Within r2SCAN+rVV10, C14H28MnN6O4S2 (P-1, no. 2) is found to have a bulk modulus of 15 GPa. Within r2SCAN, BaPd2Au3 (P6/mmm, no. 191) is found to have a bulk modulus of 106 GPa. Within r2SCAN, TiNi3-type ThPd3 (P6_3/mmc, no. 194) is found to have a bulk modulus of 149 GPa. Within r2SCAN, GeSiON2 (Cm, no. 8) is found to have a bulk modulus of 118 GPa. In experiments on AlTi4N3 (P63/mmc), the bulk modulus is 216 GPa (MAX phase). AlTi4N3 MAX phase was studied in r2SCAN, where its bulk modulus equals 213 GPa. Within r2SCAN, LaCu2P2 (I4/mmm, no. 139) is found to have a bulk modulus of 103 GPa. Mn4ZnGaN2 (P-6m2) was studied in r2SCAN, where its bulk modulus equals 85 GPa. Within r2SCAN, Mg6Pd7Al16 (Fm-3m) is found to have a bulk modulus of 110 GPa. ordered Ba0.5Sr0.5Ni2Si (P-6m2, no. 187) was studied in r2SCAN, where its bulk modulus equals 84 GPa. Within r2SCAN+rVV10, AuSn4Se2S (P2/m) is found to have a bulk modulus of 62 GPa. Within r2SCAN, Sr2CaMoO6 (C2/m, no. 12) is found to have a bulk modulus of 125 GPa. CrRh6Ir (P4/mmm, no. 123) was studied in r2SCAN, where its bulk modulus equals 268 GPa. Within r2SCAN+rVV10, Ge3Te2Se (P-3m1, no. 164) is found to have a bulk modulus of 59 GPa. Within r2SCAN, Ti3VGe2C2 (P3m1, no. 156) is found to have a bulk modulus of 172 GPa. Sc2PdGa (P4/mmm, no. 123) was studied in r2SCAN, where its bulk modulus equals 101 GPa. CaRh4As3 (P4/mmm, no. 123) was studied in r2SCAN, where its bulk modulus equals 133 GPa.